With r2SCAN, we obtain for DyFe4Al8 in I4/mmm (remark: 4f moments left out) a volume scaling exponent of the magnetic moment of 1.53 and a bulk modulus of elasticity of 119 GPa.